First-principles data

* Al$_2$O$_3$(0001) (α phase, clean surface), surface O atom (bonded to 3 Al, and to Hf of the adsorbate; 0.1 Å below the adsorbate-free surface's top heavy atom; one of 3 alike) beside the adsorbed product of the step Hf(NEtMe)4 → Hf(NEtMe)3* + NEtMe*, surface concentration Γ = 0.73 nm⁻²: r²SCAN+rVV10 (remark: the product may have lower forms) distance from O to its nearest bonded Al neighbour 1.79 Å, O-Al bond length (max) 1.99 Å, r(O_surf–Hf_ads) 2.28 Å